Computed values

Formula, Space group, Case, Method, Remark, Indium-115 isotropic HFC constant [MHz], Anisotropic ¹¹⁵In hyperfine interaction constant b (A∥ = a + 2b) [MHz]
bixbyite In2O3, -, "nitrogen on the oxygen site, charge +2, spin 1/2, about C1 symmetry, nucleus: In with 5 O at 2.09 to 2.19 Å, 3.45 Å from the atom with the most spin", HSE06 hybrid DFT, the isotropic part lacks core polarization, -16.1, 0.96
ZnGaInO4, P2/m, "tungsten on the indium site, Ga and Zn ordered in rows, charge +2, spin 1/2, on the In site with 6 O at a mean 2.19 Å, about Ci symmetry, nucleus: In with 6 O at 2.13 to 2.30 Å, 3.34 Å from the atom with the most spin, mean of 2 alike", r2SCAN on HSE06 geometries, sensitive to the k-mesh; the isotropic part lacks core polarization, 76.4, 0.83
diamond cubic Si, Fd-3m, "gold at a substitutional site next to indium at a substitutional site, charge +1, spin 1/2, about Cs symmetry, nucleus: In with 3 Si at 2.54 to 2.55 Å and 1 Au at 2.73 Å, part of the defect, 4.03 Å from the atom with the most spin", r2SCAN on HSE06 geometries, the isotropic part lacks core polarization; in a test radical the isotropic part was over 25% off the all-electron value, -63.2, 12.5